Q: What does MACE-MPA-0 (machine-learned potential) give for a sheet of ZrSnSSe3 (+1.2% uniaxial strain along a shortest lattice vector)?
A: The energy relative to the unstrained cell is 1.012 meV/atom and the uniaxial stress, positive in tension is 0.627 N/m.

Task: estimate the MACE-MPA-0 (machine-learned potential) result for monoclinic TaNb<sub>2</sub>W<sub>3</sub>C<sub>5</sub> (space group Cm) (-2% (010) biaxial strain).
Answer: energy relative to the unstrained cell 13.88 meV/atom and mean in-plane stress, positive in tension -9.719 GPa

Q: What does r²SCAN give for orthorhombic ordered W<sub>0.5</sub>Mo<sub>0.5</sub>N (space group Imm2) (uniaxially strained by +1% along [100], zero transverse strain)?
A: The energy relative to the unstrained cell is 1.829 meV/atom and the uniaxial stress, positive in tension is 5.776 GPa.

Q: What does PET-OMAD-S (machine-learned potential) give for monoclinic Nb<sub>8</sub>CN<sub>7</sub> (space group C2/m) (uniaxially strained by +1% along [100])?
A: The energy relative to the unstrained cell is 1.309 meV/atom and the uniaxial stress, positive in tension is 3.984 GPa.

Q: What does SevenNet-0 (machine-learned potential) give for monoclinic HfZrTi<sub>2</sub>Si<sub>4</sub> (space group Pm) (+3.6% (001) biaxial strain)?
A: The energy relative to the unstrained cell is 25.90 meV/atom and the mean in-plane stress, positive in tension is 6.859 GPa.

Task: estimate the PBE+D3(BJ) result for demicheleite-(Cl) (BiSCl) (space group Pnma) (uniaxially strained by +3% along [010]).
Answer: energy relative to the unstrained cell 3.451 meV/atom and uniaxial stress, positive in tension 1.504 GPa

Q: What does rigid-ion Morse (force field) give for rhombohedral Zn<sub>2</sub>SnSiO<sub>6</sub> (space group R3) (-2.4% (0001) biaxial strain)?
A: The energy relative to the unstrained cell is 16.52 meV/atom and the mean in-plane stress, positive in tension is -11.29 GPa.

Q: What does PBE give for wurtzite CuI (uniaxially strained by +0.8% along [0001])?
A: The energy relative to the unstrained cell is 0.279 meV/atom and the uniaxial stress, positive in tension is 0.477 GPa.

Q: What does SevenNet-l3i5 (machine-learned potential) give for rhombohedral ScGa<sub>2</sub>AlO<sub>6</sub> (space group R3) ([0001], [11-20] shear strain component = +4.5%)?
A: The energy relative to the unstrained cell is 4.894 meV/atom and the shear stress is 3.397 GPa.

Task: estimate the PBEsol result for hexagonal LuGaO<sub>3</sub> (space group P6<sub>3</sub>/mmc) (+1% (0001) biaxial strain).
Answer: energy relative to the unstrained cell 1.505 meV/atom and mean in-plane stress, positive in tension 2.228 GPa

Task: estimate the PET-MAD-S 1.6 (machine-learned potential) result for pyrochlore Y2Ge2O7 (space group Fd-3m) (+1.2% uniaxial strain along [111]).
Answer: energy relative to the unstrained cell 1.479 meV/atom and uniaxial stress, positive in tension 3.560 GPa

Task: estimate the PBE+D3(BJ) result for orthorhombic ordered W<sub>0.5</sub>Mo<sub>0.5</sub>Se<sub>2</sub> (space group Pmma) (+1% (100) biaxial strain).
Answer: energy relative to the unstrained cell 2.524 meV/atom and mean in-plane stress, positive in tension 2.188 GPa

Task: estimate the r²SCAN result for SnPbSeTe (space group P4/mmm) (-3% uniaxial strain along [001]).
Answer: energy relative to the unstrained cell 12.24 meV/atom and uniaxial stress, positive in tension -4.397 GPa

Q: What does SevenNet-l3i5 (machine-learned potential) give for orthorhombic GeSi<sub>2</sub>N<sub>4</sub> (space group Imma) (under biaxial strain of +1.6% in the (001) plane, other dimensions fixed)?
A: The energy relative to the unstrained cell is 8.695 meV/atom and the mean in-plane stress, positive in tension is 9.264 GPa.

Q: What does GFN1-xTB (tight binding) give for orthorhombic CoNi<sub>3</sub>Si<sub>4</sub> (space group Pmc2<sub>1</sub>) (+0.8% (001) biaxial strain) (remark: doubtful: it relaxed to a cell whose proportions differ from the given one's by over 8%)?
A: The energy relative to the unstrained cell is 0.818 meV/atom and the mean in-plane stress, positive in tension is 0.922 GPa.

Q: What does SevenNet-l3i5 (machine-learned potential) give for monoclinic Pt<sub>3</sub>PdGeSi<sub>3</sub> (space group Pm) (uniaxially strained by -1% along [100])?
A: The energy relative to the unstrained cell is 0.551 meV/atom and the uniaxial stress, positive in tension is -1.115 GPa.

Q: What does rigid-ion Morse (force field) give for rhombohedral Mn<sub>2</sub>ZrTiO<sub>6</sub> (space group R3) (under biaxial strain of +1.5% in the (0001) plane, other dimensions fixed)?
A: The energy relative to the unstrained cell is 6.423 meV/atom and the mean in-plane stress, positive in tension is 5.584 GPa.

Q: What does WC give for 4H-SiC (under biaxial strain of +2.4% in the (0001) plane, other dimensions fixed)?
A: The energy relative to the unstrained cell is 20.28 meV/atom and the mean in-plane stress, positive in tension is 13.20 GPa.

Q: What does PET-OMat-S (machine-learned potential) give for CsCl-type LiHg (uniaxially strained by +0.75% along [110])?
A: The energy relative to the unstrained cell is 0.193 meV/atom and the uniaxial stress, positive in tension is 0.441 GPa.

Q: What does GFN1-xTB (tight binding) give for trigonal ordered Sn<sub>0.0625</sub>Ge<sub>0.5625</sub>Si<sub>0.375</sub> (space group P3m1) (uniaxially strained by +1% along [0001])?
A: The energy relative to the unstrained cell is 0.897 meV/atom and the uniaxial stress, positive in tension is 1.185 GPa.

Task: estimate the MEAM (force field) result for AlN (-1.5% (0001) biaxial strain).
Answer: energy relative to the unstrained cell 5.476 meV/atom and mean in-plane stress, positive in tension -5.725 GPa

Q: What does PBE give for LiTaO3 (space group C2/c) (-2% biaxial strain in the (100) plane)?
A: The energy relative to the unstrained cell is 4.200 meV/atom and the mean in-plane stress, positive in tension is -2.507 GPa.

Task: estimate the rigid-ion Morse (force field) result for orthorhombic ordered Sn<sub>0.5</sub>Si<sub>0.5</sub>O<sub>2</sub> (space group Cmmm) (uniaxially strained by -1% along [100]).
Answer: energy relative to the unstrained cell 1.021 meV/atom and uniaxial stress, positive in tension -3.258 GPa

Task: estimate the PET-OMat-S (machine-learned potential) result for orthorhombic Ru<sub>5</sub>Ni<sub>3</sub> (space group Pmm2) (-3.6% (001) biaxial strain).
Answer: energy relative to the unstrained cell 54.17 meV/atom and mean in-plane stress, positive in tension -19.73 GPa

Task: estimate the GFN1-xTB (tight binding) result for orthorhombic ordered InP<sub>0.5</sub>As<sub>0.5</sub> (space group Pmn2<sub>1</sub>) ([010], [001] shear strain component = +2.25%).
Answer: energy relative to the unstrained cell 0.687 meV/atom and shear stress 0.352 GPa

Q: What does PET-OMAD-S (machine-learned potential) give for PbSnF4 (space group C2221) (-1% biaxial strain in the (010) plane)?
A: The energy relative to the unstrained cell is 1.005 meV/atom and the mean in-plane stress, positive in tension is -0.934 GPa.

Q: What does PBE give for rhombohedral PbSnSTe (space group R3m) (under biaxial strain of +2.4% in the (0001) plane, other dimensions fixed)?
A: The energy relative to the unstrained cell is 9.875 meV/atom and the mean in-plane stress, positive in tension is 2.055 GPa.

Task: estimate the PBEsol result for rhombohedral Ga<sub>4</sub>AlPAs<sub>4</sub> (space group R3m) (-1% (0001) biaxial strain).
Answer: energy relative to the unstrained cell 2.458 meV/atom and mean in-plane stress, positive in tension -1.704 GPa

Q: What does PBEsol give for rhombohedral LaYAl<sub>2</sub>O<sub>6</sub> (space group R32) (under biaxial strain of +2.4% in the (0001) plane, other dimensions fixed)?
A: The energy relative to the unstrained cell is 17.66 meV/atom and the mean in-plane stress, positive in tension is 11.13 GPa.

Task: estimate the r²SCAN result for orthorhombic Ti<sub>2</sub>PtPdSi<sub>2</sub> (space group Pmn2<sub>1</sub>) (uniaxially strained by -2.4% along [001]).
Answer: energy relative to the unstrained cell 7.965 meV/atom and uniaxial stress, positive in tension -7.167 GPa

Q: What does r²SCAN give for W3GeSi5 (space group Cm) (+3% uniaxial strain along [010])?
A: The energy relative to the unstrained cell is 16.24 meV/atom and the uniaxial stress, positive in tension is 12.45 GPa.

Q: What does GFN1-xTB (tight binding) give for 3R-WS<sub>2</sub> (under biaxial strain of -4.5% in the (0001) plane, other dimensions fixed)?
A: The energy relative to the unstrained cell is 58.51 meV/atom and the mean in-plane stress, positive in tension is -13.60 GPa.